First-principles data

Q: What does HSE06 give for the (001) face of FrVTe₂ (C2/c) (11.3 Å slab) (remark: doubtful)?
A: The electron affinity is 4.00 eV.

Q: What does SOGGA give for the (100) face of ordered Ga₀.₆Al₀.₄Sb (C2) (14.5 Å slab)?
A: The electron affinity is 4.30 eV.